DFT results

(010)-oriented ordered In0.75Al0.25As surface (Cm), 8.4 Å film | HSE06@PBE | calculated energy band gap 1.7 eV